Calculations on the etch step (*O)2SiF2 + HF(g) → (*O)SiF3 + *OH (HF breaking the Si-O back bond, with a neighbouring group of the surface as the proton's relay; once the site has reacted with 1 HF) on a-SiO₂ (1.4 free OH nm⁻²) (reacting Si: initial d(Si-F) = 1.58, 1.58 Å, d(Si-O) = 1.59, 1.60 Å, 1.60 Å bond broken, 1.45 nm² supercell) with r²SCAN+rVV10 (remark: this method missed its lab check on barriers; in some methods the barrier is that of a needless saddle; one patch of a glass that a learned potential made; one site of one small amorphous model; other bonds change too; the surface is metastable, as it has a lower form) yield a barrier height ΔE‡ above the adsorbed pre-reaction complex of 1.41 eV and an effective barrier (largest energy rise from an earlier to a later state along the pathway) of 1.41 eV.